Simulation summary

- monoclinic La6AsP3Se2 in C2/m, No. 12: r2SCAN+rVV10 zz component of the As electric-field-gradient tensor in its principal axis system 1.10 ×10²¹ V/m², quadrupole asymmetry parameter for arsenic 0.11, absolute value of eQV_zz/h at the arsenic nucleus 8.25 MHz, highest ν_NQR(As) 4.13 MHz, zz component of the Se electric-field-gradient tensor in its principal axis system 0.58 ×10²¹ V/m², quadrupole asymmetry parameter for selenium 0.56
- La3NiZn3 in Imm2: r2SCAN La 5d orbital occupancy per atom 2.6, occupied La 5d band centre relative to E_F -1.68 eV, La 4f orbital occupancy per atom 0.2, occupied La 4f band centre relative to E_F -1.23 eV, Ni 3d orbital occupancy per atom 8.9, occupied Ni 3d band centre relative to E_F -1.88 eV